monoclinic Ca2PdSnO6 in #14 was studied in r2SCAN, where its DOS effective mass m_d* of the conduction band equals 4.1 m_0, its effective density of states at the conduction band edge at 300 K equals 2.1e+20 cm^-3, its energy of the next conduction band above the lowest one equals 0.00 eV, its effective hole mass equals 2.3 m_0, its DOS effective mass m*_DOS (holes) equals 4.2 m_0 and its effective valence band density of states (300 K) equals 2.2e+20 cm^-3.

monoclinic Cs2Fe(CO3)2 in #12 was studied in r2SCAN+U, where its DOS effective mass m_d* of the conduction band equals 11 m_0, its effective density of states at the conduction band edge at 300 K equals 8.9e+20 cm^-3, its ΔE to next CB (same spin) equals 0.04 eV, its effective hole mass equals 7.7 m_0, its DOS effective mass m*_DOS (holes) equals 11 m_0 and its effective valence band density of states (300 K) equals 9.6e+20 cm^-3.

GdCrOS2 in C2/m was studied in r2SCAN, where its DOS effective mass m_d* of the conduction band equals 4.9 m_0, its effective density of states at the conduction band edge at 300 K equals 2.7e+20 cm^-3, its ΔE to next CB (same spin) equals 0.75 eV, its effective hole mass equals 0.46 m_0, its DOS effective mass m*_DOS (holes) equals 0.75 m_0 and its effective valence band density of states (300 K) equals 1.6e+19 cm^-3.

monoclinic Y2CoPdO6 in #14 was studied in r2SCAN+U, where its DOS effective mass m_d* of the conduction band equals 6.1 m_0, its effective density of states at the conduction band edge at 300 K equals 3.8e+20 cm^-3, its ΔE to next CB (same spin) equals 0.00 eV, its effective hole mass equals 2.8 m_0, its DOS effective mass m*_DOS (holes) equals 3.1 m_0 and its effective valence band density of states (300 K) equals 1.4e+20 cm^-3.

Within r2SCAN+rVV10, FrRbO2 in C2/c is found to have a DOS effective mass m_d* of the conduction band of 1.5 m_0, an effective density of states at the conduction band edge at 300 K of 4.5e+19 cm^-3, an energy of the next conduction band above the lowest one of 1.29 eV, an effective hole mass of 4.2 m_0, a DOS effective mass m*_DOS (holes) of 3.9 m_0 and an effective valence band density of states (300 K) of 1.9e+20 cm^-3.

Within r2SCAN, monoclinic Li3PaS4 in #13 is found to have a DOS effective mass m_d* of the conduction band of 19 m_0, an effective density of states at the conduction band edge at 300 K of 2e+21 cm^-3, an energy of the next conduction band above the lowest one of 0.00 eV, an effective hole mass of 1.5 m_0, a DOS effective mass m*_DOS (holes) of 3.6 m_0 and an effective valence band density of states (300 K) of 1.7e+20 cm^-3.

tetragonal BaCuSeF in #129 was studied in r2SCAN, where its DOS effective mass m_d* of the conduction band equals 0.52 m_0, its effective density of states at the conduction band edge at 300 K equals 9.4e+18 cm^-3, its energy of the next conduction band above the lowest one equals 0.27 eV, its effective hole mass equals 1.0 m_0, its DOS effective mass m*_DOS (holes) equals 3.6 m_0 and its effective valence band density of states (300 K) equals 1.7e+20 cm^-3.

Within r2SCAN, rhombohedral Na3EuF6 in #148 is found to have a DOS effective mass m_d* of the conduction band of 27 m_0, an effective density of states at the conduction band edge at 300 K of 3.5e+21 cm^-3, a ΔE to next CB (same spin) of 4.43 eV, a ΔE from CBM to opposite-spin CBM of 3.73 eV, a DOS effective mass m*_DOS (holes) of 31 m_0 and an effective valence band density of states (300 K) of 4.4e+21 cm^-3.

orthorhombic SrGa4Te7 in #31 was studied in r2SCAN+rVV10, where its DOS effective mass m_d* of the conduction band equals 1.3 m_0, its effective density of states at the conduction band edge at 300 K equals 3.8e+19 cm^-3, its energy of the next conduction band above the lowest one equals 0.16 eV, its effective hole mass equals 0.83 m_0, its DOS effective mass m*_DOS (holes) equals 1.7 m_0 and its effective valence band density of states (300 K) equals 5.6e+19 cm^-3.

orthorhombic Cs4AtCl3 in #65 was studied in r2SCAN+rVV10, where its DOS effective mass m_d* of the conduction band equals 0.38 m_0, its effective density of states at the conduction band edge at 300 K equals 5.9e+18 cm^-3, its energy of the next conduction band above the lowest one equals 0.38 eV, its effective hole mass equals 2.7 m_0, its DOS effective mass m*_DOS (holes) equals 5.3 m_0 and its effective valence band density of states (300 K) equals 3e+20 cm^-3.

Within r2SCAN+rVV10, cubic Rb2AgLuI6 in #225 is found to have a DOS effective mass m_d* of the conduction band of 0.26 m_0, an effective density of states at the conduction band edge at 300 K of 3.3e+18 cm^-3, an energy of the next conduction band above the lowest one of 0.88 eV, an effective hole mass of 0.68 m_0, a DOS effective mass m*_DOS (holes) of 5.2 m_0 and an effective valence band density of states (300 K) of 3e+20 cm^-3.

Within r2SCAN, orthorhombic TlNbWO6 in #74 is found to have a DOS effective mass m_d* of the conduction band of 1.4 m_0, an effective density of states at the conduction band edge at 300 K of 4.3e+19 cm^-3, an energy of the next conduction band above the lowest one of 0.02 eV, an effective hole mass of 2.2 m_0, a DOS effective mass m*_DOS (holes) of 6.9 m_0 and an effective valence band density of states (300 K) of 4.6e+20 cm^-3.

Within r2SCAN+rVV10, C8H8N8O7 in P-1 is found to have a DOS effective mass m_d* of the conduction band of 11 m_0, an effective density of states at the conduction band edge at 300 K of 9.7e+20 cm^-3, an energy of the next conduction band above the lowest one of 0.00 eV, an effective hole mass of 22 m_0, a DOS effective mass m*_DOS (holes) of 12 m_0 and an effective valence band density of states (300 K) of 9.8e+20 cm^-3.

Within r2SCAN+rVV10, monoclinic C7H5FN2S in #14 is found to have a DOS effective mass m_d* of the conduction band of 15 m_0, an effective density of states at the conduction band edge at 300 K of 1.5e+21 cm^-3, an energy of the next conduction band above the lowest one of 0.00 eV, an effective hole mass of 4.6 m_0, a DOS effective mass m*_DOS (holes) of 4.9 m_0 and an effective valence band density of states (300 K) of 2.8e+20 cm^-3.

Within r2SCAN, orthorhombic Li4SrBr6 in #63 is found to have a DOS effective mass m_d* of the conduction band of 1.4 m_0, an effective density of states at the conduction band edge at 300 K of 4e+19 cm^-3, an energy of the next conduction band above the lowest one of 0.00 eV, an effective hole mass of 3.1 m_0, a DOS effective mass m*_DOS (holes) of 4.8 m_0 and an effective valence band density of states (300 K) of 2.6e+20 cm^-3.

monoclinic Sr6Sn2O in #14 was studied in r2SCAN, where its DOS effective mass m_d* of the conduction band equals 0.37 m_0, its effective density of states at the conduction band edge at 300 K equals 5.7e+18 cm^-3, its energy of the next conduction band above the lowest one equals 0.00 eV, its effective hole mass equals 2.8 m_0, its DOS effective mass m*_DOS (holes) equals 5.3 m_0 and its effective valence band density of states (300 K) equals 3e+20 cm^-3.

cubic K2ThTeO6 in #225 was studied in r2SCAN, where its DOS effective mass m_d* of the conduction band equals 1.3 m_0, its effective density of states at the conduction band edge at 300 K equals 3.9e+19 cm^-3, its energy of the next conduction band above the lowest one equals 1.75 eV, its effective hole mass equals 2.3 m_0, its DOS effective mass m*_DOS (holes) equals 9.6 m_0 and its effective valence band density of states (300 K) equals 7.4e+20 cm^-3.

Within r2SCAN, LiPrW2O8 in P-1 is found to have a DOS effective mass m_d* of the conduction band of 6.5 m_0, an effective density of states at the conduction band edge at 300 K of 4.2e+20 cm^-3, an energy of the next conduction band above the lowest one of 0.24 eV, an effective hole mass of 5.7 m_0, a DOS effective mass m*_DOS (holes) of 6.8 m_0 and an effective valence band density of states (300 K) of 4.4e+20 cm^-3.

Within r2SCAN+rVV10, triclinic C12H22N2O2S2 in #2 is found to have a DOS effective mass m_d* of the conduction band of 11 m_0, an effective density of states at the conduction band edge at 300 K of 8.8e+20 cm^-3, an energy of the next conduction band above the lowest one of 0.00 eV, an effective hole mass of 8.0 m_0, a DOS effective mass m*_DOS (holes) of 10 m_0 and an effective valence band density of states (300 K) of 8.1e+20 cm^-3.

Within r2SCAN, triclinic Mg4SnN4 in #2 is found to have a DOS effective mass m_d* of the conduction band of 0.19 m_0, an effective density of states at the conduction band edge at 300 K of 2e+18 cm^-3, an energy of the next conduction band above the lowest one of 1.83 eV, an effective hole mass of 1.1 m_0, a DOS effective mass m*_DOS (holes) of 1.8 m_0 and an effective valence band density of states (300 K) of 6.1e+19 cm^-3.

Within r2SCAN, orthorhombic Li3ClF2 in #71 is found to have a DOS effective mass m_d* of the conduction band of 0.69 m_0, an effective density of states at the conduction band edge at 300 K of 1.4e+19 cm^-3, an energy of the next conduction band above the lowest one of 2.02 eV, an effective hole mass of 1.2 m_0, a DOS effective mass m*_DOS (holes) of 6.7 m_0 and an effective valence band density of states (300 K) of 4.3e+20 cm^-3.

orthorhombic Cs2TlAs in #38 was studied in r2SCAN+rVV10, where its DOS effective mass m_d* of the conduction band equals 1.5 m_0, its effective density of states at the conduction band edge at 300 K equals 4.6e+19 cm^-3, its energy of the next conduction band above the lowest one equals 1.33 eV, its effective hole mass equals 2.3 m_0, its DOS effective mass m*_DOS (holes) equals 3.9 m_0 and its effective valence band density of states (300 K) equals 2e+20 cm^-3.

monoclinic Fr2Mg3H8 in #12 was studied in r2SCAN, where its DOS effective mass m_d* of the conduction band equals 0.45 m_0, its effective density of states at the conduction band edge at 300 K equals 7.7e+18 cm^-3, its energy of the next conduction band above the lowest one equals 1.12 eV, its effective hole mass equals 1.5 m_0, its DOS effective mass m*_DOS (holes) equals 3.0 m_0 and its effective valence band density of states (300 K) equals 1.3e+20 cm^-3.

orthorhombic La3PSe6 in #36 was studied in r2SCAN+rVV10, where its DOS effective mass m_d* of the conduction band equals 3.7 m_0, its effective density of states at the conduction band edge at 300 K equals 1.8e+20 cm^-3, its energy of the next conduction band above the lowest one equals 0.00 eV, its effective hole mass equals 1.2 m_0, its DOS effective mass m*_DOS (holes) equals 2.2 m_0 and its effective valence band density of states (300 K) equals 8.3e+19 cm^-3.

monoclinic Cs2Rb4Zn2O5 in #12 was studied in r2SCAN, where its DOS effective mass m_d* of the conduction band equals 0.40 m_0, its effective density of states at the conduction band edge at 300 K equals 6.4e+18 cm^-3, its energy of the next conduction band above the lowest one equals 1.51 eV, its effective hole mass equals 17 m_0, its DOS effective mass m*_DOS (holes) equals 15 m_0 and its effective valence band density of states (300 K) equals 1.4e+21 cm^-3.

Na3B7O12 in P-1 was studied in r2SCAN, where its DOS effective mass m_d* of the conduction band equals 0.66 m_0, its effective density of states at the conduction band edge at 300 K equals 1.3e+19 cm^-3, its energy of the next conduction band above the lowest one equals 1.52 eV, its effective hole mass equals 12 m_0, its DOS effective mass m*_DOS (holes) equals 12 m_0 and its effective valence band density of states (300 K) equals 9.8e+20 cm^-3.

Within r2SCAN+rVV10, monoclinic TlTcH2Cl8 in #12 is found to have a DOS effective mass m_d* of the conduction band of 5.0 m_0, an effective density of states at the conduction band edge at 300 K of 2.8e+20 cm^-3, a ΔE to next CB (same spin) of 0.37 eV, an effective hole mass of 0.34 m_0, a DOS effective mass m*_DOS (holes) of 1.5 m_0 and an effective valence band density of states (300 K) of 4.5e+19 cm^-3.

Within r2SCAN+rVV10, Rb3Bi3US8 in R-3m is found to have a DOS effective mass m_d* of the conduction band of 4.5 m_0, an effective density of states at the conduction band edge at 300 K of 2.4e+20 cm^-3, a ΔE to next CB (same spin) of 0.00 eV, an effective hole mass of 19 m_0, a DOS effective mass m*_DOS (holes) of 9.1 m_0 and an effective valence band density of states (300 K) of 6.9e+20 cm^-3.

Within r2SCAN+rVV10, monoclinic K2Y2HfSe6 in #12 is found to have a DOS effective mass m_d* of the conduction band of 0.99 m_0, an effective density of states at the conduction band edge at 300 K of 2.5e+19 cm^-3, an energy of the next conduction band above the lowest one of 0.34 eV, an effective hole mass of 0.66 m_0, a DOS effective mass m*_DOS (holes) of 1.3 m_0 and an effective valence band density of states (300 K) of 3.7e+19 cm^-3.

tetragonal Ag2IrF6 in #136 was studied in r2SCAN, where its DOS effective mass m_d* of the conduction band equals 21 m_0, its effective density of states at the conduction band edge at 300 K equals 2.4e+21 cm^-3, its ΔE to next CB (same spin) equals 0.00 eV, its effective hole mass equals 4.4 m_0, its DOS effective mass m*_DOS (holes) equals 5.6 m_0 and its effective valence band density of states (300 K) equals 3.4e+20 cm^-3.

orthorhombic ordered RbI0.8Br0.2 in #71 was studied in r2SCAN+rVV10, where its DOS effective mass m_d* of the conduction band equals 0.35 m_0, its effective density of states at the conduction band edge at 300 K equals 5.2e+18 cm^-3, its energy of the next conduction band above the lowest one equals 0.88 eV, its effective hole mass equals 3.0 m_0, its DOS effective mass m*_DOS (holes) equals 3.6 m_0 and its effective valence band density of states (300 K) equals 1.7e+20 cm^-3.

Within r2SCAN+rVV10, SrSnSe2 in Pmc21 is found to have a DOS effective mass m_d* of the conduction band of 0.22 m_0, an effective density of states at the conduction band edge at 300 K of 2.7e+18 cm^-3, an energy of the next conduction band above the lowest one of 0.35 eV, an effective hole mass of 0.35 m_0, a DOS effective mass m*_DOS (holes) of 0.33 m_0 and an effective valence band density of states (300 K) of 4.8e+18 cm^-3.